Relaxed structures from a DFT study of interstitial O near the interface of orthorhombic Hf0.5Zr0.5O2(100) on amorphous SiO2

They can include metastable forms and reference structures, such as a clean host or a free molecule. Learned potentials proposed many of the starting structures, and made any amorphous part.

A periodic cell (Hf50O349Si74Zr50, charge -1, net moment 1 μB), relaxed in HSE06:
523
Lattice="11.3553 11.343 0 -11.2586 11.343 0 0 0 25.8547" pbc="T T T"
O -1.559 19.32 0.019
O 2.895 6.006 0.146
O -1.61 7.959 0.064
O -0.05 10.204 0.096
O -4.773 12.519 0.146
O -0.042 21.589 0.055
O -6.383 7.61 0.231
O 4.961 7.659 0.238
O 6.811 12.389 0.196
O 2.923 17.318 0.166
O 0.375 6.773 0.321
O -4.081 8.774 0.333
O 7.281 8.843 0.254
O 9.374 13.227 0.289
O 0.39 18.108 0.325
O -8.841 10.921 0.377
O 2.488 10.924 0.386
O -1.916 13.294 0.418
O 4.938 15.445 0.416
O -6.314 15.542 0.379
Zr -2.163 15.42 0.917
Zr -2.179 4.112 0.971
Hf 1.127 4.978 0.985
Zr -8.829 13.166 0.967
Zr 2.46 13.164 0.957
Hf 1.12 16.298 0.951
Hf -7.722 9.3 1.075
Hf 3.574 9.289 1.07
Zr -4.446 10.775 1.131
Zr -0.001 8.554 1.248
Zr 0.054 19.924 1.201
Zr 4.649 5.86 1.321
Zr 6.846 10.668 1.304
Hf -5.308 14.171 1.319
Zr 4.692 17.156 1.299
Hf -3.079 7.372 1.438
Hf -0.799 11.906 1.437
Hf 10.525 11.941 1.444
Hf 5.966 14.107 1.379
Hf -3.017 18.732 1.407
O 8.807 10.75 1.759
O 4.289 12.94 1.789
O -7.018 13.011 1.81
O -0.383 3.708 1.86
O -4.721 6.159 1.871
O 1.884 8.453 1.902
O -2.542 10.731 1.86
O -0.347 15.075 1.866
O -4.669 17.584 1.896
O 1.923 19.805 1.897
O -5.92 10.089 2.366
O 5.308 10.078 2.408
O 2.072 14.738 2.445
O 7.74 14.651 2.445
O 0.945 1.083 2.463
O 2.015 3.392 2.464
O 0.972 12.419 2.455
O -3.572 14.707 2.464
O -2.417 5.587 2.612
O 3.145 5.576 2.626
O -1.392 7.909 2.6
O -2.373 16.978 2.6
O -1.341 19.283 2.564
O -7.14 7.927 2.668
O 4.168 7.892 2.675
O -0.281 10.205 2.721
O -4.746 12.387 2.716
O 3.27 16.929 2.677
O -0.21 21.572 2.693
O 6.523 12.35 2.763
O 0.694 6.168 2.944
O 0.766 17.505 2.942
O 7.492 8.726 2.952
O -8.258 10.742 3.014
O 3.011 10.739 3.046
O 5.343 15.363 3.015
O -5.979 15.463 2.997
O -1.504 1.625 3.111
O -3.781 8.563 3.063
O -1.45 12.962 3.128
Zr 0.261 2.843 3.627
Zr 2.425 7.323 3.629
Zr 4.632 11.844 3.619
Zr -6.615 11.861 3.577
Zr 0.295 14.186 3.609
Zr 2.483 18.67 3.618
Zr -4.256 5.112 3.663
Zr -2.058 9.678 3.748
Zr 9.285 9.701 3.722
Zr -4.187 16.471 3.654
Hf -5.64 8.603 3.949
Hf 3.439 4.072 4.003
Hf -1.006 6.3 4.038
Hf 5.661 8.589 3.969
Hf -10.02 10.877 3.975
Hf 1.248 10.877 3.992
Hf -3.299 13.161 4.016
Hf 8.004 13.153 4.028
Hf 3.477 15.416 4.026
Hf -0.947 17.642 4.012
O -0.946 4.244 4.541
O -5.479 6.528 4.483
O 5.85 6.552 4.5
O 1.265 8.793 4.521
O 8.123 11.107 4.541
O -7.723 13.327 4.47
O 3.566 13.331 4.475
O -0.903 15.592 4.533
O 1.324 20.143 4.51
O -3.195 11.109 4.558
O 0.531 1.274 5.026
O 5.08 10.343 5.031
O -6.225 10.354 5.017
O 0.57 12.622 5.034
O 2.776 5.81 5.112
O -1.72 8.085 5.093
O -3.95 14.911 5.069
O 7.358 14.9 5.069
O 2.811 17.161 5.128
O -1.674 19.44 5.053
O 1.696 3.545 5.241
O -2.83 5.822 5.236
O 1.737 14.892 5.237
O -2.771 17.173 5.233
O -7.343 8.084 5.268
O 3.957 8.082 5.274
O -0.583 10.373 5.291
O -5.054 12.647 5.332
O -0.524 21.721 5.272
O 6.261 12.636 5.355
O 0.209 6.534 5.723
O -4.337 8.832 5.696
O 6.986 8.831 5.669
O -8.818 11.089 5.713
O 2.488 11.094 5.721
O -6.56 15.611 5.715
O 4.745 15.608 5.717
O 0.247 17.883 5.719
O -2.075 13.379 5.764
O 9.242 13.375 5.756
Zr -2.19 4.083 6.304
Zr 4.587 6.344 6.281
Zr 0.084 8.63 6.281
Zr -4.444 10.897 6.285
Zr 6.868 10.888 6.289
Zr -8.929 13.139 6.274
Zr 2.36 13.142 6.284
Zr -2.142 15.429 6.299
Zr 4.633 17.692 6.277
Zr 0.139 19.974 6.265
Hf -3.18 7.433 6.6
Hf -7.639 9.682 6.603
Hf 3.659 9.684 6.615
Hf -0.89 11.978 6.612
Hf 10.431 11.977 6.605
Hf -3.125 18.775 6.589
Hf 1.377 5.133 6.657
Hf -5.389 14.231 6.658
Hf 5.913 14.226 6.667
Hf 1.42 16.483 6.655
O -4.876 6.247 7.12
O 1.931 8.581 7.147
O -4.825 17.599 7.122
O 1.982 19.921 7.136
O -0.353 3.998 7.181
O -2.627 10.852 7.196
O 8.688 10.857 7.184
O -7.114 13.104 7.195
O 4.187 13.102 7.196
O -0.307 15.341 7.18
O 0.836 1.145 7.59
O 0.876 12.486 7.595
O -1.358 19.313 7.64
O 3.151 5.674 7.691
O -1.407 7.966 7.658
O -5.896 10.249 7.654
O 5.412 10.248 7.653
O -3.626 14.792 7.726
O 7.681 14.788 7.725
O 3.201 17.014 7.694
O -0.267 10.226 7.836
O -2.479 17.047 7.846
O -0.214 21.57 7.824
O 1.997 3.406 7.945
O -2.526 5.699 7.851
O -7.027 7.994 7.87
O 4.277 7.994 7.876
O 2.042 14.747 7.94
O -4.731 12.518 7.985
O 6.576 12.515 7.992
O 0.767 6.284 8.343
O -3.776 8.582 8.337
O 7.529 8.593 8.323
O 0.815 17.631 8.339
O -1.523 1.775 8.422
O -8.228 10.841 8.367
O 3.078 10.839 8.375
O -1.479 13.117 8.428
O -6.006 15.325 8.42
O 5.302 15.318 8.423
Zr 0.187 2.895 8.946
Zr -4.361 5.233 8.912
Zr 2.507 7.444 8.88
Zr -2.076 9.75 8.889
Zr 9.235 9.752 8.879
Zr 0.232 14.238 8.947
Zr -4.312 16.578 8.911
Zr 2.557 18.788 8.873
Zr -6.51 11.995 8.957
Zr 4.797 11.996 8.96
Hf -10.075 10.837 9.139
Hf 1.229 10.833 9.146
Hf -1.087 6.433 9.183
Hf -1.04 17.777 9.176
Hf 3.433 4.052 9.348
Hf -5.595 8.722 9.286
Hf 5.713 8.721 9.286
Hf 7.991 13.285 9.35
Hf 3.479 15.397 9.344
Hf -3.32 13.287 9.351
O -5.593 6.629 9.688
O 5.713 6.63 9.69
O 1.224 8.782 9.664
O 1.275 20.128 9.654
O -0.978 4.371 9.833
O -0.932 15.717 9.828
O -2.989 11.298 9.988
O 8.319 11.296 9.979
O -7.708 13.328 9.999
O 3.599 13.329 10
O 0.653 1.229 10.099
O 0.706 12.573 10.099
O -1.694 8.173 10.24
O -6.128 10.486 10.243
O 5.184 10.486 10.242
O -1.646 19.517 10.228
O 2.743 5.842 10.257
O 2.79 17.187 10.254
O -2.883 5.989 10.403
O -0.58 10.395 10.367
O -3.946 15.068 10.413
O 7.362 15.066 10.412
O -2.835 17.335 10.399
O -0.53 21.738 10.357
O -7.405 8.22 10.548
O 1.617 3.557 10.633
O 3.901 8.22 10.555
O -5.051 12.817 10.636
O 6.258 12.815 10.637
O 1.664 14.903 10.624
O -4.277 8.981 10.947
O 7.033 8.98 10.942
O 0.02 6.574 11.014
O -6.585 15.671 11.05
O 4.721 15.671 11.046
O 0.067 17.918 11.007
O -2.135 2.233 11.142
O -9.025 10.864 11.115
O 2.28 10.862 11.122
O -2.09 13.578 11.144
Zr 4.465 6.425 11.445
Zr 0.132 8.685 11.448
Zr 4.514 17.767 11.441
Zr 0.184 20.028 11.438
Zr -2.255 4.297 11.492
Zr -9.076 12.911 11.509
Zr 2.231 12.91 11.508
Zr -2.208 15.642 11.489
Zr -4.564 10.986 11.684
Zr 6.747 10.985 11.682
Hf -1.282 11.772 11.664
Hf 10.034 11.772 11.657
Hf -3.068 7.579 11.831
Hf 1.287 16.626 11.844
Hf -3.017 18.924 11.828
Hf 1.238 5.28 11.852
Hf -5.348 14.411 12.107
Hf 5.96 14.409 12.102
O -4.915 6.405 12.152
O 6.392 6.409 12.153
O 1.819 8.267 12.3
Hf -7.951 9.521 12.306
Hf 3.352 9.522 12.318
O 1.87 19.607 12.288
O -0.44 4.01 12.522
O -0.389 15.355 12.512
O 0.274 1.503 12.597
O 8.461 11.148 12.595
O -2.855 11.153 12.604
O 0.32 12.845 12.593
O 3.007 5.843 12.83
O 3.057 17.181 12.825
O -1.414 8.207 12.884
O -0.349 10.355 12.945
O -1.363 19.554 12.877
O -0.288 21.697 12.934
O -2.524 5.828 12.988
O -7.8 12.357 12.973
O 3.512 12.354 12.969
O -2.473 17.173 12.984
O -6.144 10.419 13.08
O 5.167 10.418 13.082
O -5.184 12.635 13.138
O 6.13 12.634 13.136
O -6.683 7.765 13.176
O 4.625 7.766 13.182
O -3.804 15.182 13.227
O 7.502 15.179 13.226
O 1.89 3.296 13.279
O 1.943 14.637 13.262
Si 0.28 2.883 13.412
Si 0.332 14.229 13.401
O -4.011 8.311 13.528
O 7.299 8.316 13.526
Si -5.194 7.267 13.564
Si 6.116 7.27 13.565
O -6.73 14.783 13.57
O 4.58 14.779 13.566
O 0.804 5.869 13.773
Si -6.476 11.872 13.781
Si 4.837 11.873 13.778
O 0.853 17.211 13.765
Si -0.978 9.304 14.02
Si -0.92 20.65 14.011
Si -3.494 5.182 14.138
Si -3.442 16.528 14.136
O -8.594 9.877 14.175
O 2.711 9.879 14.188
Si 2.277 6.148 14.321
Si 2.326 17.486 14.314
Si 3.165 3.531 14.384
Si 3.212 14.87 14.374
O -4.818 6.05 14.608
O -4.764 17.397 14.609
O 0.299 8.754 14.824
O 0.355 20.092 14.814
O -0.28 2.678 14.864
O -0.214 14.033 14.858
O -2.112 9.616 15.131
O 9.211 9.631 15.124
O 2.898 4.912 15.169
O 2.52 7.463 15.201
Si 1.868 8.953 15.188
O 2.942 16.248 15.163
O 2.576 18.801 15.191
Si 1.924 20.29 15.174
O -6.51 12.023 15.408
O 4.803 12.03 15.405
O -2.621 5.008 15.482
O -8.396 13.72 15.484
O 2.903 13.712 15.468
O -2.564 16.356 15.477
O -10.908 11.649 15.996
O 0.402 11.655 15.994
Si -0.264 1.776 16.201
Si -0.197 13.133 16.195
Si -7.159 13.183 16.368
Si 4.138 13.184 16.36
O -1.759 18.726 16.449
O -1.803 7.371 16.457
O -6.192 14.491 16.529
O 5.088 14.505 16.528
Si -2.106 8.96 16.626
O 9.538 12.927 16.604
O -1.749 12.952 16.593
Si -2.048 20.317 16.619
Si -1.916 5.786 16.727
O 1.771 9.57 16.705
Si -1.859 17.138 16.718
O 1.835 20.906 16.691
O -0.524 5.028 17.061
O -0.463 16.386 17.052
Si 0.533 10.509 17.157
Si 0.602 21.844 17.153
O 0.516 2.648 17.315
O 0.589 14.008 17.303
O -3.766 14.416 17.341
O 7.518 14.418 17.319
O -3.531 9.158 17.425
O 7.784 9.199 17.409
O -0.87 9.698 17.39
O -0.803 21.036 17.389
Si -5.227 14.929 17.747
Si 6.061 14.935 17.743
O 3.708 12.747 17.866
O -7.585 12.755 17.878
Si -2.552 13.521 17.867
Si 8.722 13.518 17.861
Si -0.253 3.823 18.123
O -2.704 5.578 18.105
Si -0.179 15.182 18.113
O -5.181 16.511 18.112
O 6.118 16.51 18.135
O -2.645 16.931 18.096
O -10.432 11.323 18.513
O 0.817 11.345 18.518
O -1.602 3.107 18.699
O -3.135 12.276 18.692
O 8.108 12.3 18.705
O -1.52 14.46 18.7
Si -4.236 8.924 18.897
Si 7.056 8.949 18.868
Si -4 5.816 18.999
O 5.575 14.109 19.039
Si -3.952 17.18 18.969
O -5.713 14.113 19.05
O 7.278 7.409 19.232
O -5.846 9.069 19.2
O 5.444 9.093 19.171
O -4.012 7.386 19.289
Si -7.012 13.204 19.348
Si 4.274 13.203 19.335
O 0.708 15.7 19.329
O 0.618 4.33 19.354
O 1.265 6.885 19.693
O 1.333 18.258 19.7
O -3.51 9.956 19.902
O 7.775 9.967 19.897
O 0.549 9.353 20.031
Si 0.3 10.93 19.994
Si -2.817 11.406 20.011
Si 8.493 11.405 19.988
Si 0.365 22.294 19.984
O 10.065 11.229 20.063
O -6.557 11.889 20.139
O 4.74 11.898 20.137
O 0.619 20.724 20.094
O -1.247 11.231 20.175
O -3.88 5.059 20.411
Si 1.119 5.431 20.39
O -8.213 8.725 20.439
O 3.073 8.711 20.408
O -7.965 14.014 20.392
O 3.307 14.007 20.371
O -3.832 16.464 20.397
Si 1.213 16.791 20.373
Si 1.535 8.224 20.565
Si -6.608 8.804 20.631
Si 4.678 8.808 20.597
Si 1.606 19.582 20.594
O 2.685 16.444 20.905
O 2.572 5.076 20.951
O 1.056 11.72 21.161
O -10.306 11.795 21.159
O 5.112 15.653 21.24
O -6.228 15.778 21.197
O 5.206 7.474 21.346
O -3.335 12.228 21.267
O 8.061 12.201 21.298
Si 3.546 3.912 21.44
O -6.099 7.457 21.374
Si 3.587 15.234 21.429
O 0.141 5.545 21.677
O -6.236 9.956 21.709
O 5.04 9.953 21.686
Si -6.578 11.524 21.723
Si 4.728 11.523 21.716
Si 6.618 15.937 21.695
Si -4.713 16.003 21.664
O 0.245 16.869 21.671
O 1.037 7.956 22.086
O 1.115 19.285 22.11
O -4.087 14.626 22.161
O 7.29 14.586 22.243
O -8.018 11.76 22.353
O 3.315 11.79 22.387
Si -4.053 13.05 22.428
Si 7.299 12.995 22.442
O 5.805 12.398 22.538
Si -9.582 11.998 22.576
Si 1.736 11.96 22.59
O -5.542 12.432 22.556
O -4.817 5.741 22.832
Si 0.439 6.641 22.844
O -4.76 17.138 22.82
Si 0.508 17.964 22.846
Si -5.834 7.004 22.91
Si 5.471 7.046 22.89
O 3.366 3.654 23.034
O 3.349 14.995 23.016
O 1.385 2.131 23.172
O 1.401 13.431 23.173
O 4.095 6.704 23.644
O -0.904 6.775 23.72
O -10.076 10.918 23.686
O 1.261 10.873 23.701
O 4.141 18.016 23.662
O -0.852 18.106 23.695
O 1.627 6.241 23.843
O -5.1 8.167 23.78
O 6.177 8.237 23.752
O 8.131 12.744 23.808
O -3.182 12.885 23.754
O 1.673 17.558 23.867
Si 2.512 14.169 24.138
Si 2.504 2.843 24.151
Si 2.839 6.953 24.666
Si 2.884 18.278 24.688
O -7.961 13.066 24.976
O 3.339 13.076 24.969
O 2.686 8.478 25.173
O 2.71 19.802 25.186
Si -1.101 6.432 25.309
Si -5.417 8.624 25.279
Si 5.897 8.682 25.262
Si -10.152 11.089 25.276
Si 1.168 11.055 25.289
Si 7.987 13.239 25.313
Si -1.072 17.774 25.284
O -2.86 11.226 25.421
Si -3.28 12.991 25.355
O 1.885 3.576 25.516
O 1.885 14.898 25.495
O -0.581 16.132 25.527
O -0.604 4.795 25.562
O -6.096 10.056 25.598
O 5.235 10.107 25.653
O -3.751 14.617 25.697
O 7.494 14.735 25.673
O 0.596 1.208 25.796
O -2.649 5.875 25.849
O 0.642 12.517 25.791
O -2.623 17.239 25.825
